Computed values

[r2SCAN+rVV10] TaB2(10-12) deposited on GaSe(0001) [P63/mmc] (remark: this method failed a lab check: work of separation): work of separation = 0.98 J/m2